Calculated properties

A Zn atom (bonded to 4 O and 1 H; to 4 O without the defect; 1.99 Å from the defect) at an O vacancy with one H 2.2 Å away (charge -1; as H on metal; the missing O was bonded to 4 In; the metals nearest to the vacant site are In at 1.8 Å, In at 2.0 Å, In at 2.4 Å, In at 2.6 Å and In at 3.7 Å) in amorphous multicomponent oxide with In, Ga and Zn cations in a mole ratio of 3:1:1 was studied in LAK on r²SCAN geometries (remark: such values missed their lab check; a learned potential made the glass; it may ionize in a larger cell; metals trap two of the electrons, and in HSE06 such forms are almost never as stable as charge +1), where its quadrupole coupling C_Q of ⁶⁷Zn equals -14.4 MHz. Within r²SCAN, an O atom (bonded to 3 In and 1 Ga; 3.58 Å from the defect) at an O vacancy (charge +2; the missing O was bonded to 1 In and 2 Ga; nearest metals Ga at 2.1 Å, Ga at 2.2 Å, In at 2.3 Å, Ga at 3.2 Å and In at 3.5 Å) in a-In-Ga-O (cation ratio In:Ga = 2:1) (remark: not checked against measurements; a learned potential made the glass; without the cell's charged background, about 0.2 eV higher per unit of positive charge; with the core hole its sign may differ) is found to have an initial-state O 1s binding-energy shift (relative to its element's mean in the defect-free film) of 0.26 eV and an initial-state O 1s binding-energy shift (relative to the same atom without the defect) of 0.14 eV. A surface Ge atom (bonded to 4 Ge, and to W of the adsorbate; 1.9 Å below the adsorbate-free surface's top heavy atom) beside the adsorbed product of the step WF5* → WF4* + F* (earlier: WF6 dissociates at its bond to F) on clean (100) surface of germanium with p(2×2) ordering of buckled dimers (θ = 0.78 nm⁻²) was studied in r²SCAN+rVV10 (remark: the product may have lower forms), where its shortest bond length Ge-Ge equals 2.40 Å, its longest bond length Ge-Ge equals 2.54 Å and its bond length Ge-W (to the adsorbate) equals 2.87 Å. S on O's site next to Zr on Si's site in alpha-quartz SiO2 (space group P3221) (net spin 0 μB at charge 0 and 1 μB at charge -1) was studied in r²SCAN + one-dimensional multiphonon theory with HSE06 coupling (remark: depends on where the coupling is taken; such values missed their lab check badly, and real capture can be far faster), where its direct multiphonon capture cross-section at 300 K (electron capture at charge 0) equals 5.4e-16 cm². Within HSE, vanadium (V, which isn't a vacancy) on Ti's site in anatase TiO2 (space group I41/amd) (charge +2, spin 1/2, about C1 symmetry, nucleus: O with 1 V at 1.79 Å and 2 Ti at 2.08 to 2.10 Å, 2.62 Å from the atom with the most spin) (remark: a lower, rearranged state exists) is found to have a net p spin on the atom (in its PAW sphere) of 0.041 electrons. N adsorbed on free-standing monolayer 1T-ZrSe<sub>2</sub> was studied in dielectric-dependent range-separated hybrid r²SCAN, where its most stable charge with Fermi level in mid gap equals 0.00 e, its highest stable charge equals 1 e and its lowest stable charge equals 0.00 e. The reaction O-H* + O-Ta(NtBu)(NEt2)2* → (O)2Ta(NtBu)(NEt2)* + HNEt2 (later ligand exchange; following O-H* + Ta(NtBu)(NEt2)3 → O-Ta(NtBu)(NEt2)2* + HNEt2; the grafted Ta is bonded to one O and two OH of the surface) on hydroxylated α-Al2O3(0001), with 15.3 bridging OH per nm² (1.37 nm² cell) was studied in RPBE//r²SCAN+rVV10 (remark: r2SCAN+rVV10 missed its lab check on barriers), where its activation barrier (from the start of the path) equals 0.13 eV and its reverse barrier (from the adsorbed products) equals 0.05 eV. Within transition-state theory on r²SCAN+rVV10, one H2O molecule in borosilicate glass with four B to 15 Si (modelled as Si30B8O72) (at one cell's bottleneck, in a ring of 6 Si, 4 B and 10 O atoms, centred 1.55 Å from the nearest atom of the undisturbed glass, closest contact H to O 1.86 Å) (remark: not checked against measurements; the glass is a bond-switching model; may hold only below about 10^5 Pa; a lower path may be missing; uncertain by an order of magnitude or more; a real film may be far more permeable) is found to have a log10 of the permeability in mol/(m s Pa) (that cell's, dilute gas, 25 °C) of -17.9.